DFT results

Task: estimate the HSE06 result for a neutral As vacancy (site 5 of 6) in InAl7As8 (Pmm2) (32-atom cell) (remark: doubtful).
Answer: calculated largest energy gap near the Fermi level 0.614 eV and net μ_spin per cell 1 μB

Q: What does B3PW91 give for monoclinic Be₂Cd₂Zn₃S₇ (Cm)?
A: The calculated largest energy gap near the Fermi level is 3.519 eV and the calculated E_LUMO − E_HOMO is 3.519 eV.

Q: What does r²SCAN+D3(BJ)-ATM give for rhombohedral Zr₃N₄ (zirconium(IV) nitride) (R3̄m)?
A: The calculated largest energy gap near the Fermi level is 1.373 eV and the calculated E_LUMO − E_HOMO is 1.373 eV.
In experiments on Zr3N4 (cubic (c-Zr3N4), I-43d), the band gap is 1.6 eV.

Task: estimate the HISS+SOC result for a S atom occupying a Te lattice site (STe) (next to 6 Pb) in trigonal Pb₂CdSeTe₂ (P3m1) (1 in 8) (remark: doubtful: this method may have relaxed the cell to another structure than the given one).
Answer: calculated largest energy gap near the Fermi level 0.705 eV and calculated E_LUMO − E_HOMO 0.705 eV

Q: What does HSE06 give for a neutral Cd-on-Hg antisite defect (CdHg) in tetragonal CdHgGeSe₄ (I4̄) (35-atom cell)?
A: The calculated largest energy gap near the Fermi level is 1.672 eV and the calculated E_LUMO − E_HOMO is 1.672 eV.

Task: estimate the r²SCAN+D4 result for Mg substituting for Bi in Bi2Si3O9 (P63/m) (1 in 4) (remark: doubtful: a missing or small moment may come from starting with too little spin, or none).
Answer: calculated largest energy gap near the Fermi level 4.408 eV and calculated E_LUMO − E_HOMO 0.000 eV

Task: estimate the r2SCAN result for a neutral Rb interstitial in Rb2ZnGe (Cmcm) (32-atom cell).
Answer: calculated largest energy gap near the Fermi level 0.584 eV and calculated E_LUMO − E_HOMO 0.000 eV

Q: What does r2SCAN give for a vanadium atom occupying a Ge lattice site in thortveitite-type scandium pyrogermanate (25% V) (remark: doubtful)?
A: The calculated largest energy gap near the Fermi level is 2.702 eV.

Task: estimate the HLE17 result for an As atom occupying a N lattice site (AsN) (site 2 of 4) in triclinic Ca₄TiN₄ (P1̄) (1 in 16).
Answer: calculated largest energy gap near the Fermi level 2.080 eV and calculated E_LUMO − E_HOMO 2.080 eV

Q: What does HSE06 give for In substituting for Pb in AgPb2ClBr4 (C2/m) (1 in 6)?
A: The calculated largest energy gap near the Fermi level is 1.210 eV, the calculated E_LUMO − E_HOMO is 0.883 eV, the net μ_spin per cell is 1 μB and the maximum site-projected spin moment is 0.395 μB.

Q: What does DD-RSH-CAM give for a neutral In vacancy (site 4 of 4) in In4GaAl2N7 (Cm) (28-atom cell)?
A: The calculated largest energy gap near the Fermi level is 1.645 eV, the calculated E_LUMO − E_HOMO is 1.645 eV, the net μ_spin per cell is 3 μB and the maximum site-projected spin moment is 0.745 μB.

Task: estimate the r²SCAN+D3(BJ) result for a S atom occupying an O lattice site (SO) in rhombohedral CsRbSn₂O₃ (R3̄m) (1 in 12).
Answer: calculated largest energy gap near the Fermi level 1.285 eV and calculated E_LUMO − E_HOMO 1.285 eV